1. Cu2SnTe3(101)/CaMg2Bi2(0001) interface: r2SCAN+rVV10 with HSE06 band edges (remark: this method failed a lab check: a barrier's change between two metals on one substrate) φBn 0.760 eV
2. MgAu(110)/Y2Ge2O7(101) interface: r2SCAN+rVV10 with HSE06 band edges (remark: this method failed a lab check: a barrier's change between two metals on one substrate) φBn 1.42 eV, φBp 4.41 eV
3. 1L-ZrSe2/1L-HgI2: HSE06 with r2SCAN's spin-orbit shift computed band gap Eg of HgI2 2.56 eV, computed band gap Eg of ZrSe2 1.08 eV
4. R-3m Y2C(0001) on P63/mmc BaAgSb(0001): r2SCAN+rVV10 with HSE06 band edges (remark: this method failed a lab check: a barrier's change between two metals on one substrate) φBn 0.779 eV, φBp -0.424 eV
5. MgSe2(110) deposited on CaF2(110): r2SCAN+rVV10 with HSE06 band edges hole barrier from MgSe2 into CaF2 5.17 eV, electron barrier from CaF2 into MgSe2 -1.66 eV
6. Ir(111) on a cuprite-type Cu2O(111) substrate: r2SCAN+rVV10 (remark: this method failed a lab check: a work of adhesion's change between two substrates) θc 103 deg
7. I4/mcm TlInSe2(100) on P63mc CdS(10-10): r2SCAN+rVV10 with HSE06 band edges hole barrier from TlInSe2 into CdS 0.817 eV, electron barrier from CdS into TlInSe2 -0.426 eV
8. SrTl(111)/Er2O2Se(0001) interface: r2SCAN+rVV10 (remark: this method failed a lab check: work of separation) work of separation 0.801 J/m^2
9. tetragonal YZr4N4 [I4/m, tetragonal]: the RPA on formation and cohesion (on r2SCAN's orbitals) RPA cohesive energy 6.89 eV atom⁻¹
10. GaAs(111)A/SrZn2P2(0001) interface, coincidence cell 2: r2SCAN+rVV10 work of separation 0.978 J/m^2, shortest interatomic distance across the interface 2.57 angstrom, potential step due to the interface dipole -0.198 eV
11. Ti3AlN(110)/tetragonal HfO2(100) interface, coincidence cell 2: r2SCAN+rVV10 shortest interatomic distance across the interface 1.97 angstrom, potential step due to the interface dipole 0.911 eV
12. Al(100)/BaMg2P2(10-11) interface, coincidence cell 3: r2SCAN+rVV10 with HSE06 band edges (remark: this method failed a lab check: a barrier's change between two metals on one substrate) φBn 0.436 eV, φBp 1.32 eV
13. 1L-arsenene/1L-PtO2: r2SCAN+rVV10 with HSE06 band edges electron barrier from PtO2 into arsenene 0.964 eV
14. Ba2OTe(001)/AlP(110) interface: r2SCAN+rVV10 work of separation 0.373 J/m^2, shortest interatomic distance across the interface 2.70 angstrom, potential step due to the interface dipole -1.08 eV
15. Fm-3m Ag(100) on P-3m1 Nd2O2Se(01-11), fit 2: r2SCAN+rVV10 with HSE06 band edges (remark: this method failed a lab check: a barrier's change between two metals on one substrate; 4f levels left out) φBn 1.13 eV, φBp 1.86 eV
16. P63/mmc MoSe2(0001) on P4mm BaTiO3(100): r2SCAN+rVV10 work of separation 0.509 J/m^2, shortest interatomic distance across the interface 2.94 angstrom, potential step due to the interface dipole -0.373 eV
17. YAs on InAs(001): r²SCAN interfacial energy 0.926 J/m^2
18. LuPO4(110)/monoclinic Ga2O3(100) interface: r2SCAN+rVV10 work of separation 0.668 J/m^2, shortest interatomic distance across the interface 2.05 angstrom, potential step due to the interface dipole 0.000193 eV
19. Pt3Sn(111) on ZnTiO3(0001) (ilmenite structure): r2SCAN+rVV10 equilibrium interfacial distance d0 1.93 angstrom
20. ScPt3(110)/ZnSe(110) interface: r2SCAN+rVV10 shortest interatomic distance across the interface 2.40 angstrom, potential step due to the interface dipole 0.198 eV
21. SrSe(100) deposited on Ca2PI(10-14): r2SCAN+rVV10 with HSE06 band edges hole barrier from SrSe into Ca2PI -0.963 eV, electron barrier from Ca2PI into SrSe -0.348 eV
22. ZnO2H2(010)/hexagonal MoTe2(0001) interface: r2SCAN+rVV10 work of separation 0.389 J/m^2, shortest interatomic distance across the interface 2.88 angstrom, potential step due to the interface dipole 0.733 eV
23. Ia-3d Y3Al5O12(110) on F-43m VFeSb(110): r2SCAN+rVV10 with HSE06 band edges hole barrier from Y3Al5O12 into VFeSb -3.45 eV, electron barrier from VFeSb into Y3Al5O12 1.36 eV
24. cubic CdS(100)/Sb2S3(100) interface: r2SCAN+rVV10 work of separation 0.307 J/m^2, shortest interatomic distance across the interface 2.68 angstrom, potential step due to the interface dipole 0.424 eV